cubic perovskite rubidium lead trichloride (space group Pm$\bar{3}$m), under 2 GPa / PW91 / calculated band gap: 1.8 eV
AlInN$_2$ (space group R3m) / PBE / volume: 13 Å³ per atom
La$_3$Mn$_3$Sb$_4$ (space group Fdd2) / PBE / lattice constant a: 14.24 Å / lattice constant b: 14.29 Å / lattice constant c: 10.02 Å
NiCu$_4$ (space group C2/m), biaxially strained by -1.5% in the (001) plane / EAM (force field) / energy relative to the unstrained cell: 3.449 meV/atom / mean in-plane stress, positive in tension: -3.263 GPa
Zn$_3$InScO$_6$ (space group R3m), under uniaxial strain of +3% in the [11$\bar{2}$0] direction / r²SCAN (remark: doubtful: two programs disagree under PBEsol) / hole mass (harmonic mean over directions): 1.316 m_e
C15 ScAl$_2$ (space group Fd$\bar{3}$m), under 9 GPa / r²SCAN / calculated band gap: 0.0 eV; vs experiment: ScAl2 (C15 (Cu2Mg type), Fd-3m) at ambient pressure: band gap = 0 eV (a metal, no gap)
TiNbCu$_2$ (space group Pmm2) / PBE / volume: 15 Å³ per atom
In2Ga2P3Sb (space group Amm2) / PET-OMat-S (machine-learned potential) / bulk modulus: 56 GPa
Ti4Pd7Ge6 (space group Im-3m) / PW91 (remark: doubtful: it includes the strain energy of another functional's geometry) / formation energy: -0.5 eV per atom
PdNiSi$_2$ (space group Pmn2$_1$), constrained to the PdNiGe$_2$ lattice / vdW-DF / density of states within about 0.2 eV of the Fermi level: 0.390 states/eV per atom
RuPdNi$_2$Si$_4$ (space group Pm), under uniaxial strain of +2.25% in the [010] direction, other dimensions fixed / PBE / calculated band gap: 0.0 eV
ScTaO$_4$ (scandium orthotantalate) (space group C2/c) / RPBE (remark: doubtful: it includes the strain energy of another functional's geometry) / energy relative to the P-4m2 structure: -106.8 meV/atom